Computed values

With transition-state theory on HSE06-D3(BJ)//r2SCAN+rVV10, we obtain for the reaction O-SiH3* + glycol → O-SiH2(OCH2CH2OH)* + H2 (co-reactant's ligand exchange; following O-H* + SiH3(NiPr2) → O-SiH3* + HNiPr2; the grafted Si is bonded to one O of the surface) on α-cristobalite SiO2(101) with a single-silanol surface concentration of 4.9 × 10¹⁴ cm⁻² (simulation cell of area 1.63 nm²) (remark: r2SCAN+rVV10 missed its lab check on barriers; a higher saddle may lie on the way) a log10 of the first-order rate constant in s⁻¹ for barrier crossing from the adsorbed state at 300 °C of 0.2 and a log10 of the first-order rate constant in s⁻¹ for barrier crossing from the adsorbed state at 400 °C of 2.0.